Calculated properties

Formula, Symmetry, Case, Functional, Effective mass of electrons [m_0]
ordered SnS0.5Se1.5, P-3m1, +1% uniaxial strain along [1-100], PBE+D3(BJ), 0.30